r2SCAN+rVV10 run on hydroxylated α-Al2O3(0001), with 15.3 bridging OH per nm², gain peak (mostly the bend of OH bonded to two Al and Hf; the lower in wavenumber of 2 such) in the infrared difference spectrum (after less before, reacting groups only, field normal to the surface, 20 cm-1 line width) of the step O-H* + HfI4 → O-HfI3* + HI, 1.4 nm² cell (remark: such values missed their lab check in r2SCAN+rVV10; the product may have lower forms) finished: harmonic wavenumber = 1083 cm-1
HSE06 at r2SCAN's lattice run on wurtzite GaN, scandium-hydrogen pair (Sc_Ga–H_i), charge +1, Cs symmetry, local vibrational mode: the 3rd highest of 5, a bend or wag of H across its bond to N finished: harmonic wavenumber = 973 cm-1
r2SCAN meta-GGA run on diamond cubic Si, bismuth-nitrogen pair (Bi_Si–N_i), charge +2, Cs symmetry, local vibrational mode: the 3rd highest of 3, mostly of atoms other than the defect's N finished: harmonic wavenumber = 535 cm-1, harmonic wavenumber (64-site cell, one k-point) = 544 cm-1, harmonic wavenumber (¹⁵N in place of ¹⁴N at the defect's N) = 534 cm-1
r2SCAN+rVV10 run on 4H-SiC(0001), with one H on each top Si atom, band of the bend of SiH bonded to three C (8 modes per cell) at the reacting site after the step Si-H* + HfCl4 → Si-HfCl3* + HCl, 1.0 nm² cell (remark: the product may have lower forms; less sure, as it couples to atoms that were held) finished: harmonic wavenumber (intensity-weighted mean) = 787 cm-1, harmonic wavenumber with D in place of H = 592 cm-1